Simulation summary

formula  symmetry  case  functional  outward displacement of the outermost Ag atoms relative to the slab centre [Å]
AgTlS(001) surface  Pnma  outermost layer Ag, subsurface S  r²SCAN  -1.57